Simulation summary

wurtzite BeTe (P63mc) | DFT (r2SCAN) (remark: signs depend on the cell's orientation) | Pockels coefficient (r33) -0.27 pm/V | Pockels coefficient (r13) -0.07 pm/V | Pockels coefficient (r51) -0.07 pm/V
CuMnGaSe3 (No. 8) | DFT (r2SCAN) | slowest magnon speed 1.5 km/s
perovskite lanthanum indate, antisite In on the La sublattice (In_La), at the allowed chemical potentials that minimize its formation energy | r2SCAN with HSE06 band edges | formation energy with Fermi level at valence band top (charge +1) 0.50 eV | formation energy with Fermi level at valence band top (charge 0) 0.98 eV
Ba4Nb2TeO12 (No. 160), Nb monovacancy (V_Nb), 3a site (0, 0, 0.29), most favorable growth conditions for the defect | r2SCAN with HSE06 band edges | formation energy with Fermi level at valence band top (charge +1) 4.45 eV | formation energy with Fermi level at valence band top (charge -1) 6.92 eV | formation energy with Fermi level at valence band top (charge -2) 8.49 eV